Calculated properties

Within DFT-PBEsol, boron at the symmetric [1̄11] tilt boundary Σ13 (431) of bcc tungsten (0.98 solute atoms/nm²) (remark: the same calculation in r2SCAN missed its lab check) is found to have a ΔE_seg of the lowest-energy segregation site vs. the most stable bulk W site (negative = favourable) of -3.23 eV.